Computed values

Formula & Case & Theory & Remark & Result \\
\hline
amorphous mixed oxide of indium, gallium and zinc in the atomic proportions 3:2:1 & O atom (neighbours Ga at 1.88 Å (which has 4 O), In at 2.09 Å (6 O), In at 2.28 Å (5 O)), quenched sample no. 5, free of defects, convolved with a 1 eV broadening function, energies calibrated on the observed peak of ZnO & r2SCAN with half a core hole & not checked against measurements; a learned potential made the glass & peak absorption cross section at the oxygen K edge (1st peak out of 3) 1.11 Mb; σ_peak (O K-edge, 2nd of 3 peaks) 0.97 Mb; absolute height of the 3rd of 3 oxygen K-edge absorption peaks 0.36 Mb \\
amorphous mixed oxide of indium, gallium and zinc in the atomic proportions 2:3:1 & O atom (neighbours Zn at 1.89 Å (which has 4 O), In at 2.04 Å (4 O), In at 2.20 Å (6 O)), quenched sample no. 3, free of defects, convolved with a 1 eV broadening function, energies calibrated on the observed peak of ZnO & r2SCAN with a full core hole & not checked against measurements; a learned potential made the glass & peak absorption cross section at the oxygen K edge (1st peak out of 3) 0.81 Mb; σ_peak (O K-edge, 2nd of 3 peaks) 0.59 Mb; absolute height of the 3rd of 3 oxygen K-edge absorption peaks 0.64 Mb \\
indium gallium oxide (amorphous, 3 In per 1 Ga) & O atom (neighbours In at 2.06 Å (which has 5 O), In at 2.09 Å (4 O), In at 2.14 Å (6 O); 3.53 Å from the defect) at an O vacancy (charge +2; the missing O was bonded to 3 In; nearest metals In at 2.5 Å, In at 2.6 Å, In at 2.9 Å, Ga at 3.1 Å and In at 3.2 Å), 1 eV broadening applied, energy calibrant: measured ZnO peak & r2SCAN with a full core hole & not checked against measurements; a learned potential made the glass; includes a lasting rearrangement of the glass & peak absorption cross section at the oxygen K edge (1st peak out of 5) 0.98 Mb; σ_peak (O K-edge, 2nd of 5 peaks) 0.66 Mb; absolute height of the 3rd of 5 oxygen K-edge absorption peaks 0.50 Mb; oxygen K-edge X-ray absorption cross section at peak 4 of 5 0.40 Mb; oxygen K-edge X-ray absorption cross section at peak 5 of 5 0.44 Mb \\
amorphous mixed oxide of indium, gallium and zinc in the atomic proportions 1:3:2 & O atom (neighbours Ga at 1.91 Å (which has 4 O), Ga at 1.94 Å (5 O), Zn at 2.01 Å (4 O)), quenched sample no. 8, free of defects, convolved with a 1 eV broadening function, energies calibrated on the observed peak of ZnO & r2SCAN with half a core hole & not checked against measurements; a learned potential made the glass & peak absorption cross section at the oxygen K edge (1st peak out of 4) 1.06 Mb; σ_peak (O K-edge, 2nd of 4 peaks) 1.13 Mb; absolute height of the 3rd of 4 oxygen K-edge absorption peaks 0.95 Mb; oxygen K-edge X-ray absorption cross section at peak 4 of 4 0.41 Mb \\
amorphous Ga-Zn oxide (Ga:Zn = 2:1) & O atom (neighbours Ga at 1.83 Å (which has 4 O), Ga at 1.85 Å (4 O), Zn at 1.98 Å (4 O)), defect-free, quenched sample 6, 1 eV broadening, energy scale calibrated to ZnO's measured peak & r2SCAN with half a core hole & not checked against measurements; a learned potential made the glass & peak absorption cross section at the oxygen K edge (1st peak out of 2) 1.21 Mb; σ_peak (O K-edge, 2nd of 2 peaks) 0.60 Mb \\
gallium zinc oxide (amorphous, 1 Ga per 2 Zn) & O atom (neighbours Ga at 1.89 Å (which has 4 O), Ga at 1.90 Å (4 O), Zn at 2.07 Å (4 O)), quenched sample no. 7, free of defects, convolved with a 1 eV broadening function, energies calibrated on the observed peak of ZnO & LAK with a full core hole on r2SCAN geometries & not checked against measurements; a learned potential made the glass & peak absorption cross section at the oxygen K edge (1st peak out of 4) 1.11 Mb; σ_peak (O K-edge, 2nd of 4 peaks) 1.00 Mb; absolute height of the 3rd of 4 oxygen K-edge absorption peaks 0.58 Mb; oxygen K-edge X-ray absorption cross section at peak 4 of 4 0.44 Mb \\
amorphous mixed oxide of indium, gallium and zinc in the atomic proportions 4:2:3 & O atom (neighbours In at 2.07 Å (which has 5 O), In at 2.10 Å (6 O), In at 2.17 Å (6 O)), quenched sample no. 5, free of defects, convolved with a 1 eV broadening function, energies calibrated on the observed peak of ZnO & r2SCAN with a full core hole & not checked against measurements; a learned potential made the glass & peak absorption cross section at the oxygen K edge (1st peak out of 2) 0.98 Mb; σ_peak (O K-edge, 2nd of 2 peaks) 0.85 Mb \\
amorphous mixed oxide of indium, gallium and zinc in the atomic proportions 2:1:1 & O atom (neighbours Ga at 1.83 Å (which has 4 O), Zn at 2.00 Å (4 O), Zn at 2.04 Å (4 O), In at 2.22 Å (5 O)), quenched sample no. 7, free of defects, convolved with a 1 eV broadening function, energies calibrated on the observed peak of ZnO & r2SCAN with a full core hole & not checked against measurements; a learned potential made the glass & peak absorption cross section at the oxygen K edge (1st peak out of 3) 0.86 Mb; σ_peak (O K-edge, 2nd of 3 peaks) 1.21 Mb; absolute height of the 3rd of 3 oxygen K-edge absorption peaks 0.61 Mb \\